At the r²SCAN with spin–orbit coupling level, CdO (F-43m) (remark: The undoped crystal's own electrons and holes change the coefficient by 10 μV/K or more up to 10¹⁹ per cm³ at 300 K, up to 10²⁰ at 600 K and up to 10²⁰ at 900 K, and the second set's often at heavier doping and lower temperature too. Those values, of which some even have their sign reversed, hang on the gap, and on giving electrons and holes the same relaxation time. r2SCAN usually makes a gap too narrow. HSE06 gives these bands a gap of 0.97 eV) shows an intrinsic S at room temperature of -86 uV/K, an intrinsic S at 600 K of -78 uV/K and an intrinsic S at 900 K of -67 uV/K.
At the HSE06 with spin–orbit coupling level, rhombohedral ScNbNi₂Sn₂ (R3m, No. 160) shows an intrinsic S at room temperature of -384 uV/K, an intrinsic S at 600 K of -230 uV/K and an intrinsic S at 900 K of -171 uV/K.
According to HSE06 with spin–orbit coupling, tetragonal Sr₂AgCuO₄ (P4/mmm, No. 123) has an intrinsic S at room temperature of 16 uV/K, an intrinsic S at 600 K of 29 uV/K and an intrinsic S at 900 K of 38 uV/K.
According to HSE06 with spin–orbit coupling, monoclinic K₂Au₂P₂Se₆ (C2/m, No. 12) has an intrinsic Seebeck coefficient along the direction of highest electrical conductivity at 900 K of -529 uV/K, an undoped Seebeck coefficient along the second-best conducting direction at 900 K of -671 uV/K and a Seebeck coeff. (intrinsic, 3rd most conductive direction, 900 K) of -338 uV/K.
According to r²SCAN with spin–orbit coupling, rhombohedral Al₆Ge₅ (R3̄c, No. 167) (remark: The undoped crystal's own electrons and holes change the coefficient by 10 μV/K or more up to 10¹⁸ per cm³ at 600 K and up to 10¹⁹ at 900 K, and the second set's often at heavier doping and lower temperature too. Those values, of which some even have their sign reversed, hang on the gap, and on giving electrons and holes the same relaxation time. r2SCAN usually makes a gap too narrow. HSE06 gives these bands a gap of 0.78 eV) has an intrinsic S at room temperature of -274 uV/K, an intrinsic S at 600 K of -187 uV/K and an intrinsic S at 900 K of -117 uV/K.
At the r²SCAN with spin–orbit coupling level, hexagonal TbIr₃B₂ (P6/mmm, No. 191) (remark: The undoped crystal's own electrons and holes change the coefficient by 10 μV/K or more up to 10²¹ per cm³ at 300 K, up to 10²¹ at 600 K and up to 10²¹ at 900 K, and the second set's often at heavier doping and lower temperature too. Those values, of which some even have their sign reversed, hang on the overlap, and on giving electrons and holes the same relaxation time. r2SCAN can close a real gap. In the DFT code and without spin-orbit coupling, HSE06 gives these bands no gap) shows an intrinsic Seebeck coefficient along the a axis at room temperature of -1 uV/K, an intrinsic Seebeck coefficient along the a axis at 600 K of -6 uV/K, an intrinsic Seebeck coefficient along the a axis at 900 K of -14 uV/K, an intrinsic Seebeck coefficient along the c axis at room temperature of -16 uV/K, an intrinsic Seebeck coefficient along the c axis at 600 K of -29 uV/K and an intrinsic Seebeck coefficient along the c axis at 900 K of -36 uV/K.
At the r²SCAN with spin–orbit coupling level, kesterite-type CZTS (remark: The undoped crystal's own electrons and holes change the coefficient by 10 μV/K or more up to 10¹⁸ per cm³ at 600 K and up to 10¹⁹ at 900 K, and the second set's often at heavier doping and lower temperature too. Those values, of which some even have their sign reversed, hang on the gap, and on giving electrons and holes the same relaxation time. r2SCAN usually makes a gap too narrow. HSE06 gives these bands a gap of 1.32 eV) shows an intrinsic Seebeck coefficient along the a axis at room temperature of -592 uV/K, an intrinsic Seebeck coefficient along the a axis at 600 K of -270 uV/K, an intrinsic Seebeck coefficient along the a axis at 900 K of -175 uV/K, an intrinsic Seebeck coefficient along the c axis at room temperature of -543 uV/K, an intrinsic Seebeck coefficient along the c axis at 600 K of -257 uV/K and an intrinsic Seebeck coefficient along the c axis at 900 K of -147 uV/K.
At the r²SCAN with spin–orbit coupling level, rhombohedral Ca₃Ni₇B₂ (R3̄m, No. 166) (remark: The undoped crystal's own electrons and holes change the coefficient by 10 μV/K or more up to 10²¹ per cm³ at 300 K, up to 10²¹ at 600 K and up to 10²¹ at 900 K, and the second set's often at heavier doping and lower temperature too. Those values, of which some even have their sign reversed, hang on the overlap, and on giving electrons and holes the same relaxation time. r2SCAN can close a real gap. HSE06 gives these bands no gap) shows an intrinsic Seebeck coefficient along the a axis at room temperature of -17 uV/K, an intrinsic Seebeck coefficient along the a axis at 600 K of -18 uV/K, an intrinsic Seebeck coefficient along the a axis at 900 K of -13 uV/K, an intrinsic Seebeck coefficient along the c axis at room temperature of -21 uV/K, an intrinsic Seebeck coefficient along the c axis at 600 K of -29 uV/K and an intrinsic Seebeck coefficient along the c axis at 900 K of -26 uV/K.
According to HSE06 with spin–orbit coupling, BaP10 (Cmc21) has an intrinsic S at 900 K of -104 uV/K.
According to r²SCAN with spin–orbit coupling, hexagonal CaIn₂P₂ (P6₃/mmc, No. 194) (remark: The undoped crystal's own electrons and holes change the coefficient by 10 μV/K or more up to 10¹⁸ per cm³ at 900 K, and the second set's often at heavier doping and lower temperature too. Those values hang on the gap, and on giving electrons and holes the same relaxation time. r2SCAN usually makes a gap too narrow. HSE06 gives these bands a gap of 1.12 eV) has an intrinsic Seebeck coefficient along the a axis at 600 K of -343 uV/K, an intrinsic Seebeck coefficient along the a axis at 900 K of -263 uV/K, an intrinsic Seebeck coefficient along the c axis at 600 K of 347 uV/K and an intrinsic Seebeck coefficient along the c axis at 900 K of 271 uV/K.
According to r²SCAN with spin–orbit coupling, CaLaON (P4/mmm) (remark: The undoped crystal's own electrons and holes change the coefficient by 10 μV/K or more up to 10¹⁹ per cm³ at 600 K and up to 10²⁰ at 900 K, and the second set's often at heavier doping and lower temperature too. Those values, of which some even have their sign reversed, hang on the gap, and on giving electrons and holes the same relaxation time. r2SCAN usually makes a gap too narrow. HSE06 gives these bands a gap of 0.90 eV) has an intrinsic Seebeck coefficient along the a axis at room temperature of -140 uV/K, an intrinsic Seebeck coefficient along the a axis at 600 K of -82 uV/K, an intrinsic Seebeck coefficient along the a axis at 900 K of -57 uV/K, an intrinsic Seebeck coefficient along the c axis at room temperature of -66 uV/K, an intrinsic Seebeck coefficient along the c axis at 600 K of -160 uV/K and an intrinsic Seebeck coefficient along the c axis at 900 K of -247 uV/K.
At the HSE06 with spin–orbit coupling level, cubic NbPtGa (F4̄3m, No. 216) shows an intrinsic S at 600 K of -132 uV/K and an intrinsic S at 900 K of -68 uV/K.